{"compound": "cubic ordered Mg0.5Zn0.5Y", "space_group": "No. 225", "method": "WC", "ΔH_f [eV per atom]": -0.17}
{"compound": "cubic intermetallic Ca2PdAu", "space_group": "No. 225", "method": "LDA", "ΔH_f [eV per atom]": -0.75}
{"compound": "Ca3Mn2O5", "space_group": "Immm", "method": "WC", "remark": "doubtful: it includes the strain energy of another functional's geometry", "ΔH_f [eV per atom]": -2.61}
{"compound": "monoclinic In2B2AsP3", "space_group": "No. 6", "method": "PBEsol", "ΔH_f [eV per atom]": 0.04}
{"compound": "Rb2NbSeCl5", "space_group": "I4mm", "method": "optB88-vdW", "ΔH_f [eV per atom]": -1.92}
{"compound": "cubic intermetallic Mn2FeIn", "space_group": "No. 216", "method": "PBEsol", "remark": "not the ground state", "ΔH_f [eV per atom]": 0.34}
{"compound": "Al2SiSe", "space_group": "I-42d", "method": "PBEsol", "ΔH_f [eV per atom]": -0.26}
{"compound": "RuPdNi2Si2", "space_group": "P4mm", "method": "SCAN", "ΔH_f [eV per atom]": -0.59}
{"compound": "cubic intermetallic VPt2Al", "space_group": "No. 225", "method": "r2SCAN", "ΔH_f [eV per atom]": -0.73}
{"compound": "HgBe4SSe4", "space_group": "R3m", "method": "r2SCAN", "ΔH_f [eV per atom]": -0.76}
{"compound": "triclinic Ta3CrMo2Co3Pt3", "space_group": "No. 2", "method": "PET-OMat-S (machine-learned potential)", "ΔH_f [eV per atom]": -0.28}
{"compound": "Ca4Sn2Se5S", "space_group": "C2", "method": "PET-OMAD-S (machine-learned potential)", "ΔH_f [eV per atom]": -1.51}
{"compound": "HfSnS2Se2", "space_group": "Imm2", "method": "PBEsol", "ΔH_f [eV per atom]": -0.87}
{"compound": "tetragonal intermetallic TaCo2Ni", "space_group": "No. 123", "method": "PBEsol", "ΔH_f [eV per atom]": -0.32}
{"compound": "rhombohedral TiSi3C4", "space_group": "No. 160", "method": "HSE06", "remark": "doubtful: it includes the strain energy of another functional's geometry", "ΔH_f [eV per atom]": -0.23}
{"compound": "trigonal intermetallic Ba3Mg2", "space_group": "No. 164", "method": "PET-OMAD-S (machine-learned potential)", "ΔH_f [eV per atom]": 0.01}